{"compound": "W interstitial in a-GeSe", "system": "+6 charge state, Fermi level at the middle of the gap, averaged over supercells using the most stable site in each", "method": "PBEsol on r2SCAN geometries", "remark": "not checked against measurements; a learned potential made the glass", "solution energy referenced to bulk W [eV]": 3.54, "formation energy with μ_W set to the energy of an isolated W atom [eV]": -5.60}
{"compound": "an extra Ir atom in amorphous SiO2 of ordinary density, built by bond switching", "system": "charge +2, Fermi level at mid-gap, mean over cells' lowest sites", "method": "PBEsol on r2SCAN geometries", "remark": "not checked against measurements; the glass is a bond-switching model", "solution energy referenced to bulk Ir [eV]": 7.88, "formation energy with μ_Ir set to the energy of an isolated Ir atom [eV]": -0.50}